First-principles data

Within r²SCAN on r²SCAN+rVV10 geometries, an unsupported 2-cation-layer Hf0.5Zr0.5O2 (101) slab cleaved from the tetragonal P42/nmc phase (Miller indices referred to a 3.6 × 3.6 × 5.2 Å cell, alternating Hf and Zr planes, 4 H2O adsorbed per 45 Å² cell on each surface) (remark: not checked against measurements) is found to have an excess energy over the bulk monoclinic (P21/c) polymorph and free H2O molecules at 0 K of -135.2 meV per cation and a ΔE_bulk of the parent phase relative to the m-phase (P21/c) of 114.1 meV per cation. a freestanding (-111)-oriented monoclinic HfO2 (P21/c) thin film with a thickness of 8 cation layers (with 4 adsorbed H2O per face in a 44 Å² surface unit cell) was studied in r²SCAN on r²SCAN+rVV10 geometries (remark: not checked against measurements), where its excess energy over the bulk monoclinic (P21/c) polymorph and free H2O molecules at 0 K equals -72.8 meV per cation. a freestanding (-111)-oriented monoclinic ZrO2 (P21/c) thin film with a thickness of 5 cation layers (with 5 adsorbed H2O per face in a 44 Å² surface unit cell) was studied in PBEsol on r²SCAN+rVV10 geometries (remark: not checked against measurements), where its excess energy over the bulk monoclinic (P21/c) polymorph and free H2O molecules at 0 K equals -227.9 meV per cation.